DFT results

## the reaction CHC(O)O* → CO2* + CH* on Cu(111)
rev-vdW-DF2 results
remark: this method missed its lab check
transition-state energy relative to the adsorbed reactant: 0.75 eV